Within RPBE//rev-vdW-DF2, the dissociation of adsorbed CH<sub>3</sub>CH(CH<sub>3</sub>)OH into adsorbed CH<sub>3</sub>C(CH<sub>3</sub>)OH and H on Cl-precovered Mo(110) (8.0 Cl atoms per nm²) (slab cell with a surface area of 1.12 nm²) (remark: the layer rearranges into a higher form than its reference, and a lower one may exist; the barrier may be too low, as DFT didn't follow the whole path) is found to have an apparent activation energy relative to the gas-phase reactant of 2.27 eV.
Within r2SCAN+rVV10//rev-vdW-DF2, N<sub>2</sub>H<sub>4</sub>(ads) → NH<sub>2</sub>NH(ads) + H(ads) on Ru(0001) with 2.9 nm⁻² of preadsorbed trimethylenemethane (1.02 nm² cell, tmm: trimethylenemethane) (remark: the same calculation in rev-vdW-DF2 missed its lab check on clean surfaces' barriers; any barrier to entering the layer is left out) is found to have an apparent activation energy relative to the gas-phase reactant of -0.14 eV.
Within r2SCAN+rVV10//rev-vdW-DF2, the dissociation of adsorbed BH<sub>3</sub> into BH<sub>2</sub>* and H* on Rh(111) bearing 1.3 hexafluoroacetylacetonate per nm² (1.57 nm² cell, hfac: hexafluoroacetylacetonate) (remark: the same calculation in rev-vdW-DF2 missed its lab check on clean surfaces' barriers; any barrier to entering the layer is left out; the slab's lower magnetic state isn't used) is found to have an apparent activation energy relative to the gas-phase reactant of -2.91 eV.
the reaction O3* → O2* + O* on Ir(111) precovered with 9.7 O per nm² (1.03 nm² cell) was studied in rev-vdW-DF2 (remark: this method missed its lab check on clean surfaces' barriers; the layer rearranges into a higher form than its reference, and a lower one may exist; the search may have missed a lower arrangement of the layer; the barrier may be too low, as DFT didn't follow the whole path; any barrier to entering the layer is left out), where its apparent activation energy relative to the gas-phase reactant equals -1.57 eV.